Pd2VAl (P4/mmm); GGA-PBEsol (remark: without LO-TO splitting); top zone-centre optical mode 317 cm⁻¹
tetragonal Ga<sub>4</sub>N<sub>2</sub>PAs (I-42m, no. 121); GGA-PBEsol (remark: without LO-TO splitting); top zone-centre optical mode 500 cm⁻¹
SrCuGa3 (I4mm); HSE (remark: without LO-TO splitting); top zone-centre optical mode 189 cm⁻¹
cubic AgTeF<sub>6</sub> (Fm-3m, no. 225); HISS (remark: without LO-TO splitting); top zone-centre optical mode 529 cm⁻¹
tetragonal NaTbO<sub>2</sub> (I4<sub>1</sub>/amd, no. 141), -1% equibiaxial strain in (001); PET-OMat-S (machine-learned potential) (remark: without LO-TO splitting); top zone-centre optical mode 403 cm⁻¹
orthorhombic Au<sub>2</sub>SiS<sub>3</sub> (Cmc2<sub>1</sub>, no. 36); MACE-MPA-0+D3(BJ) (machine-learned potential) (remark: doubtful: it relaxed to a cell whose proportions differ from the given one's by over 8%; without LO-TO splitting); top zone-centre optical mode 488 cm⁻¹
tetragonal Na<sub>2</sub>CdSiSe<sub>4</sub> (I-4, no. 82); PET-OMat-S+D3(BJ) (machine-learned potential) (remark: doubtful: it relaxed to a cell whose proportions differ from the given one's by over 8%; without LO-TO splitting); top zone-centre optical mode 415 cm⁻¹
orthorhombic YLu<sub>3</sub>Zr<sub>2</sub>P<sub>6</sub> (Amm2, no. 38), -0.75% equibiaxial strain in (010); PET-OMAD-S (machine-learned potential) (remark: without LO-TO splitting); top zone-centre optical mode 353 cm⁻¹
trigonal B<sub>3</sub>GaAs<sub>4</sub> (P3m1, no. 156), at the lattice parameters of B<sub>3</sub>GaP<sub>4</sub>; SevenNet-0 (machine-learned potential) (remark: without LO-TO splitting); top zone-centre optical mode 805 cm⁻¹
monoclinic Ag<sub>2</sub>CdGeSe<sub>3</sub>Te (Cm, no. 8), +1.6% equibiaxial strain in (010); vdW-DF2 (remark: without LO-TO splitting); top zone-centre optical mode 210 cm⁻¹
orthorhombic FeGa (Cmcm, no. 63); GGA-PBEsol (remark: not the ground state; without LO-TO splitting); top zone-centre optical mode 294 cm⁻¹
Sc2PBi (P63/mmc), at 0.5 GPa; HSE (remark: without LO-TO splitting); top zone-centre optical mode 295 cm⁻¹